{"compound": "BaMnSb2", "space_group": "I4/mmm", "system": "(001) biaxial strain, ε∥ = +2.4%, ε⊥ = 0", "method": "PBE", "remark": "not the ground state; doubtful", "minimum first-shell coordination distance d_min of Mn [Å]": 2.785, "maximum first-shell Mn–neighbour separation r_max [Å]": 2.785}